First-principles data

crystal; case; functional; remark; quadrupole coupling C_Q of ¹⁷O [MHz]
low-density a-InGaZnO4 model with ρ = 5.53 g·cm⁻³; "O atom (bonded to 2 In, 1 Ga and 1 Zn; to 1 In, 1 Ga and 1 Zn without the defect; 3.95 Å from the defect) at an O vacancy holding one H (charge -1; as H on metal; the missing O was bonded to 1 Ga and 2 Zn; nearest metals Ga at 1.8 Å, Zn at 2.1 Å, Zn at 2.6 Å, In at 2.9 Å and Ga at 3.1 Å)"; HSE06 on r2SCAN geometries; "such values missed their lab check; a learned potential made the glass; the structure isn't a minimum in HSE06; it may ionize in a larger cell; metals trap two of the electrons, and in HSE06 such forms are almost never as stable as charge +1; includes a lasting rearrangement of the glass"; 3.99